Within r2SCAN+rVV10, the etch step F2(g) → F (on 1 Mg and 1 O) + F (on 1 Mg) (F2 breaking its F-F bond) on bare (100)-oriented MgO substrate (1.41 nm² slab model) is found to have a calculated gap of the thin slab with its surface states (before the step) of 4.07 eV and a calculated gap of the thin slab with its surface states (with the products adsorbed) of 1.38 eV. The etch step (*Ge)3GeH + HF(g) → (*Ge)3GeF + H2(g) (HF replacing H) on H-terminated Ge(111) (one H per surface Ge atom) (1.25 nm² slab model) was studied in r2SCAN+rVV10 (remark: its k-points omit Γ, so the gap may be too wide), where its calculated gap of the thin slab with its surface states (before the step) equals 1.49 eV, its calculated gap of the thin slab with its surface states (at the transition state) equals 1.48 eV and its calculated gap of the thin slab with its surface states (after the step, with any gaseous product gone) equals 1.48 eV. The etch step (*O)2Si(OH)2 + H2O(g) → (*O)Si(OH)3 + *OH (H2O breaking the Si-O back bond, with a neighbouring group of the surface as the proton's relay; once the site has reacted with 1 H2O) on hydroxylated α-cristobalite SiO₂(101) (4.9 OH/nm², single silanols) (1.63 nm² slab model) was studied in HSE06-D3(BJ)//r2SCAN+rVV10, where its calculated gap of the thin slab with its surface states (before the step) equals 7.73 eV, its highest occupied level of the slab (before the step, relative to vacuum) equals -9.36 eV, its lowest unoccupied level of the slab (before the step, relative to vacuum) equals -1.63 eV and its calculated gap of the thin slab with its surface states (at the transition state) equals 6.87 eV. The reaction SiCl4 → SiCl3* + Cl* (dissociative adsorption) on bare Si(100), with buckled dimers (p(2×2)) (1.18 nm² cell) was studied in HSE06-D3(BJ)//r2SCAN+rVV10 (remark: its k-points omit Γ, so the gap may be too wide), where its calculated gap of the thin slab with its surface states (before the step) equals 0.80 eV, its highest occupied level of the slab (before the step, relative to vacuum) equals -5.50 eV, its lowest unoccupied level of the slab (before the step, relative to vacuum) equals -4.70 eV, its calculated gap of the thin slab with its surface states (at the transition state) equals 0.83 eV and its calculated gap of the thin slab with its surface states (with the products adsorbed) equals 0.70 eV. Within HSE06-D3(BJ)//r2SCAN+rVV10, the etch step (*Si)SiF3 + HF(g) → *SiH + SiF4(g) (HF breaking the last Si-Si back bond; once the site has reacted with 2 HF) on H/Si₀.₅Ge₀.₅(100)-(2×1) at a coverage of one H on each dimer atom (cleaving the 2.33 Å bond of the Si initially bound to F (1.58, 1.59, 1.59 Å) and a second Si (2.33 Å), 1.22 nm² slab cell) (remark: its k-points omit Γ, so the gap may be too wide; may include the relief of strain in an etched pit; one random arrangement of the alloy) is found to have a calculated gap of the thin slab with its surface states (after the step, with any gaseous product gone) of 2.23 eV, a highest occupied level of the slab (after the step, with any gaseous product gone, relative to vacuum) of -5.29 eV and a lowest unoccupied level of the slab (after the step, with any gaseous product gone, relative to vacuum) of -3.06 eV. Within HSE06-D3(BJ)//r2SCAN+rVV10, the etch step (*N)3Si(NH2) + HF(g) → (*N)2SiF(NH2) + *NH (HF breaking the Si-N back bond) on amorphous Si3N4 with 4.3 NH2 and 4.3 NH per nm² (at the Si that starts bonded to N at 1.72, N at 1.75, N at 1.77 and N at 1.77 Å, whose 1.77 Å bond breaks, 1.16 nm² cell) (remark: one patch of a glass that a learned potential made; one site of one small amorphous model; the surface is metastable, as it has a lower form) is found to have a calculated gap of the thin slab with its surface states (before the step) of 4.34 eV, a highest occupied level of the slab (before the step, relative to vacuum) of -5.17 eV and a lowest unoccupied level of the slab (before the step, relative to vacuum) of -0.83 eV. Within HSE06-D3(BJ)//r2SCAN+rVV10, the etch step *NH + HCl(g) → Cl (on 1 Ga) + *NH-H (HCl splitting its H-Cl bond) on (101̄0)-oriented GaN with one Ga–NH₂ bond per surface Ga and one N–H bond per surface N (0.99 nm² slab model) (remark: the saddle covers only a later part of the step) is found to have a calculated gap of the thin slab with its surface states (at the transition state) of 3.58 eV. The etch step (*NH)2(*O)Si(OH) + HF(g) + HF(g) → (*NH)(*O)SiF(OH) + *NH2 + HF(g) (HF breaking the Si-N back bond, with a second HF as the proton's relay) on NH₂/OH/NH-terminated a-Si₂N₂O (1.7, 3.4 and 3.4 groups/nm², respectively) (Si site, starting coordination 2 O (1.62, 1.66 Å) + 2 N (1.70, 1.73 Å), rupture of the 1.73 Å bond, lateral cell area 1.18 nm²) was studied in r2SCAN+rVV10 (remark: one patch of a glass that a learned potential made; one site of one small amorphous model; the surface is metastable, as it has a lower form), where its calculated gap of the thin slab with its surface states (before the step) equals 4.44 eV. A neutral Ga atom on Al's site in bare AlN(0001) with a (2×2) Al adatom reconstruction (lateral cell size 1.00 nm²) was studied in HSE06-D3(BJ)//r2SCAN+rVV10 (remark: its k-points omit Γ, so the gap may be too wide), where its calculated gap of the thin slab with its surface states (with Ga in an adatom's place) equals 1.87 eV, its highest occupied level of the slab (with Ga in an adatom's place, relative to vacuum) equals -4.74 eV, its lowest unoccupied level of the slab (with Ga in an adatom's place, relative to vacuum) equals -2.87 eV, its calculated gap of the thin slab with its surface states (with Ga in the top atomic layer (a site that bears an adatom)) equals 1.84 eV, its highest occupied level of the slab (with Ga in the top atomic layer (a site that bears an adatom), relative to vacuum) equals -4.62 eV and its lowest unoccupied level of the slab (with Ga in the top atomic layer (a site that bears an adatom), relative to vacuum) equals -2.78 eV.